Simulation summary

compound	space group	functional	principal component of the electric field gradient at the cesium site [×10²¹ V/m²]	EFG asymmetry (Cs)	unsigned quadrupole coupling constant (QCC) of Cs [MHz]	highest ν_NQR(Cs) [MHz]	principal component of the electric field gradient at the vanadium site [×10²¹ V/m²]	EFG asymmetry (V)
V2CsAsO8	P-3	r2SCAN	3.68	0.00	0.306	0.065	-1.65	0.00